First-principles data

SiO2(101) (α-cristobalite, 4.9 single silanols/nm²), band of the Si-O stretch of OH bonded to Si (mixed with the motion of the slab's own bonds; 3 modes per cell) at the reacting site after the step O-H* + SiMe3(NMe2) → O-SiMe3* + HNMe2, simulation cell of 1.6 nm² / PBEsol (remark: such values missed their lab check in r2SCAN+rVV10; the product may have lower forms) / intensity-weighted mean harmonic frequency 953 cm^-1